DFT results

- stannite Cu2ZnSiTe4 (space group I-42m), Al on Si's site, in the growth that favours it most: r2SCAN+rVV10 with HSE06 band edges formation energy in the 0 charge state with the Fermi level at the valence band maximum 0.43 eV, formation energy in the -1 charge state with the Fermi level at the valence band maximum 0.47 eV
- rhombohedral Sb₈Te₉ (space group R-3m), neutral missing Te atom (v(Te)), Wyckoff position 6c at (0, 0, 0.06), Te-rich limit: r2SCAN+rVV10 formation energy before relaxation 1.69 eV, change in net magnetic moment 0.0 Bohr magnetons
- monoclinic In₂O₅Sr₂ (space group C2/m), (100) slab, O-terminated, with SrO beneath: r²SCAN position of filled surface states above the valence band edge 0.16 eV, depth of empty surface states below the conduction band minimum 0.13 eV, directionally averaged tensile surface stress 2.2 N/m
- gamma-GeSe₄Sr₂, substitutional Sb on the Ge site (Sb(Ge)): r2SCAN+rVV10 with HSE06 band edges zero-phonon line for hole capture in charge state 0 1.70 eV, reorganisation energy λ for hole capture by a centre of charge 0 0.52 eV, mean phonon energy of the q → q + 1 hole-capture transition with q = 0 17 meV, Huang–Rhys factor (lower bound) for hole capture in the 0 charge state 30.5, classical nonradiative hole-trapping barrier (defect charge 0 before capture) 0.67 eV, E_em (radiative h⁺ capture, initial charge 0) 1.18 eV